| Crystal | Symmetry | Case | Functional | Remark | Activation energy for Ir-vacancy-mediated diffusion at equilibrium under Ir-rich conditions, referenced to the most stable site [eV] | Q (V_Ir mechanism, equilibrium, O-rich, from the most stable site) [eV] |
|---|---|---|---|---|---|---|
| tetragonal IrO<sub>2</sub> (iridium oxide) | P4<sub>2</sub>/mnm, #136 | solute Cr atoms, element-rich limits at μ<sub>i</sub> = μ<sub>i</sub>(pure element) or where a vacancy formation energy reaches zero, other compounds neglected | r²SCAN | this method missed its lab check | 8.65 | 5.79 |